| crystal | space group | theory | intraband plasma frequency [eV] | rms electron group velocity at EF [×10⁵ m/s] | resistivity–mean free path product (ρλ) [×10⁻¹⁶ Ω m²] | minimum plasma frequency [eV] | largest principal value of ωp [eV] | ρλ along the most favorable axis [×10⁻¹⁶ Ω m²] |
|---|---|---|---|---|---|---|---|---|
| Ba2AgAl4Ge3 | P-4m2 | r2SCAN | 3.47 | 6.00 | 27.7 | 1.52 | 4.11 | 20.4 |